Computed values

a single Ti adatom on Cu(111) under 3% of biaxial compression by r²SCAN+rVV10 (remark: not checked against measurements) => activation energy for adatom hopping along the easiest direction 0.005 eV
a single P adatom on Ag(111) by r²SCAN+rVV10 (remark: this method missed its lab check on barriers) => activation energy for adatom hopping along the easiest direction 0.127 eV
single P atom adsorbed on W(100) by DFT-PBEsol (remark: the same calculation in r2SCAN+rVV10 missed its lab check on barriers) => activation energy for adatom hopping along the easiest direction 1.922 eV, Ea for hopping along the second-fastest diffusion direction 1.955 eV
Bi adatom on bare InP(110) by DFT-PBEsol (remark: the same calculation in r2SCAN+rVV10 missed its lab check on barriers) => activation energy for adatom hopping along the easiest direction 0.226 eV, Ea for hopping along the second-fastest diffusion direction 0.965 eV
isolated W adatom on strained Ta(110) (in-plane εxx = εyy = −3%) by DFT-PBEsol (remark: not checked against measurements) => activation energy for adatom hopping along the easiest direction 0.731 eV
single Cu atom adsorbed on Fe(100) by RPBE (remark: the same calculation in r2SCAN+rVV10 missed its lab check on barriers) => activation energy for adatom hopping along the easiest direction 0.485 eV, adatom–surface atom exchange barrier, Eex 0.639 eV
a single W adatom on Pt(111) with a quarter monolayer of S by r²SCAN+rVV10 (remark: not checked against measurements; it has partly or wholly broken a bond of the surface; the program warned about an electronic state; the added element's arrangement is assumed) => activation energy for adatom hopping along the easiest direction 0.900 eV
single Re atom adsorbed on Ni(100) by r²SCAN+rVV10 (remark: this method missed its lab check on barriers; the adatom is metastable, as it's lower once it enters or rearranges the surface) => activation energy for adatom hopping along the easiest direction 0.995 eV, adatom–surface atom exchange barrier, Eex 1.001 eV
lone Ge adatom on an octahedrally coordinated (1T) HfS2 monolayer by HSE06//r²SCAN+rVV10 (remark: the same calculation in r2SCAN+rVV10 missed its lab check on barriers; the program warned about an electronic state; may depend on the cell and k-mesh) => activation energy for adatom hopping along the easiest direction 0.479 eV
isolated Ru adatom on strained Au(111) (in-plane εxx = εyy = −3%) by RPBE (remark: not checked against measurements) => activation energy for adatom hopping along the easiest direction 0.125 eV
a single Cu adatom on monolayer WSe2 under 3% of biaxial tension by rev-vdW-DF2 (remark: the same calculation in r2SCAN+rVV10 missed its lab check on barriers) => activation energy for adatom hopping along the easiest direction 0.180 eV
single N adatom on bare CoSi2(111), ending in a Si-Co-Si trilayer by rev-vdW-DF2 (remark: the same calculation in r2SCAN+rVV10 missed its lab check on barriers) => activation energy for adatom hopping along the easiest direction 0.582 eV